DFT results

Within PBEsol, PdNiSi₂ (space group P2₁/m, #11) (under biaxial strain of +1.5% in the (001) plane, other dimensions fixed) is found to have an average nearest-neighbour interatomic distance of 2.353 Å, a minimum distance from Si to its nearest neighbors of 2.323 Å and a distance from silicon to the furthest atom in its first coordination sphere of 2.775 Å. Within PBEsol, CuGaI4 (space group I-4) (+2.25% biaxial strain in the (001) plane, other dimensions held) is found to have an average nearest-neighbour interatomic distance of 2.578 Å, a minimum distance from Cu to its nearest neighbors of 2.577 Å and a distance from copper to the furthest atom in its first coordination sphere of 2.577 Å. Within r²SCAN, Ca₃Ga₈ (space group Immm, #71) (under biaxial strain of +2% in the (001) plane, other dimensions fixed) is found to have an average nearest-neighbour interatomic distance of 2.723 Å, a minimum distance from Ca to its nearest neighbors of 3.259 Å and a distance from calcium to the furthest atom in its first coordination sphere of 3.428 Å. A two-dimensional (2D) nanosheet of tungsten diselenide (WSe₂) was studied in PBEsol, where its average nearest-neighbour interatomic distance equals 2.535 Å, its z_max − z_min of the atomic positions equals 3.764 Å, its lattice parameter along the a axis equals 3.251 Å, its b equals 5.880 Å and its avg. NN distance at the Se site (3 neighbors) equals 2.560 Å. HfTaZr₂Si₄ (space group Pmmm, #47) (with the lattice vectors of HfTaV₂Si₄) was studied in PBE, where its average nearest-neighbour interatomic distance equals 2.577 Å and its avg. NN distance at the Zr site (12 neighbors) equals 2.790 Å. A two-dimensional (2D) nanosheet of SnBrI was studied in PBEsol, where its average nearest-neighbour interatomic distance equals 3.039 Å, its z_max − z_min of the atomic positions equals 3.497 Å, its lattice parameter along the a axis equals 4.363 Å and its avg. NN distance at the Sn site (6 neighbors) equals 3.069 Å. InAl2N3 (space group Cc) (-2.25% biaxial strain in the (001) plane, other dimensions held) was studied in PBEsol, where its average nearest-neighbour interatomic distance equals 1.898 Å, its minimum distance from In to its nearest neighbors equals 2.102 Å and its distance from indium to the furthest atom in its first coordination sphere equals 2.130 Å. Within PBEsol, a two-dimensional (2D) nanosheet of cadmium(II) iodide (CdI₂) (strained +3% along both in-plane axes) is found to have an average nearest-neighbour interatomic distance of 3.004 Å, a z_max − z_min of the atomic positions of 3.303 Å, a minimum distance from Cd to its nearest neighbors of 3.004 Å and a distance from cadmium to the furthest atom in its first coordination sphere of 3.004 Å. Within r²SCAN, PbCuS₂ (space group P4/mmm, #123) (with the lattice vectors of PbCuSe₂) is found to have an average nearest-neighbour interatomic distance of 2.790 Å and an avg. NN distance at the S site (6 neighbors) of 2.853 Å. SnSi₂ (space group Imm2, #44) (with the lattice vectors of GeSi₂) was studied in r²SCAN, where its average nearest-neighbour interatomic distance equals 2.312 Å and its avg. NN distance at the Sn site (4 neighbors) equals 2.456 Å. Within LDA, GaBPSb (space group P3m1, #156) (under biaxial strain of +1.6% in the (10-10) plane, other dimensions fixed) is found to have an average nearest-neighbour interatomic distance of 2.151 Å, a minimum distance from Sb to its nearest neighbors of 2.297 Å and a distance from antimony to the furthest atom in its first coordination sphere of 2.310 Å. Ga5P2As3 (space group R3m) (-4.5% biaxial strain in the (0001) plane, other dimensions held) was studied in PBEsol, where its average nearest-neighbour interatomic distance equals 2.330 Å, its minimum distance from As to its nearest neighbors equals 2.351 Å and its distance from arsenic to the furthest atom in its first coordination sphere equals 2.400 Å. TaV₃O₈ (space group Cmmm, #65) (with the lattice vectors of TaNb₃O₈) was studied in PBE, where its average nearest-neighbour interatomic distance equals 1.977 Å and its avg. NN distance at the V site (6 neighbors) equals 2.043 Å. Within LDA, HfSi2N4 (space group Pm) (-3% uniaxial strain along [010], other dimensions held) is found to have an average nearest-neighbour interatomic distance of 1.769 Å, a minimum distance from Si to its nearest neighbors of 1.695 Å and a distance from silicon to the furthest atom in its first coordination sphere of 1.816 Å. Within PBE, CaCuV₄O₁₂ (space group P-1, #2) (under biaxial strain of +1.5% in the (001) plane, other dimensions fixed) is found to have an average nearest-neighbour interatomic distance of 1.767 Å, a minimum distance from O to its nearest neighbors of 1.635 Å and a distance from oxygen to the furthest atom in its first coordination sphere of 2.332 Å. Zn₃S₂Se (space group Imm2, #44) (under biaxial strain of -3% in the (010) plane, other dimensions fixed) was studied in PBEsol, where its average nearest-neighbour interatomic distance equals 2.295 Å, its minimum distance from Zn to its nearest neighbors equals 2.278 Å and its distance from zinc to the furthest atom in its first coordination sphere equals 2.395 Å.